Calculated properties

Sn2SSe3 [No. 156], neutral vacancy on the Se sublattice (site 2 of 3), 24-atom cell, μ_i = μ_i(pure element) | PBE+D3(BJ) | energy of formation: 1.35 eV
Y3Hf3CoHg2 [No. 38], neutral Y-on-Hf antisite defect (next to 2 Co), 27-atom cell, μ_i = μ_i(pure element) | DFT (r2SCAN) (remark: doubtful: it includes the strain energy of another functional's geometry) | energy of formation: 0.17 eV
InSbTe3 [No. 2], neutral Sb-on-In antisite defect, 30-atom cell, μ_i = μ_i(pure element) | DFT (PBE) | energy of formation: 0.45 eV
WMoN2 [No. 25], neutral vacancy on the W sublattice, 32-atom cell, μ_i = μ_i(pure element) | PET-OMAD-S (machine-learned potential) | energy of formation: -1.95 eV